With r2SCAN with HSE06 band edges, we obtain for magnesium substituting for yttrium in A-type yttrium(III) oxide (P-3m1, No. 164) (remark: further charges may be stable) a luminescence band width at 300 K for capture of an electron by the defect with charge 0 of 0.71 eV.
Calculations on interstitial H in CuGa3As2Te2 (P-4m2) with r2SCAN+rVV10 with HSE06 band edges yield a transition level ε(-1/+1) measured from the VBM of 0.41 eV and a transition level ε(-1/+1) measured down from the CBM of 0.53 eV.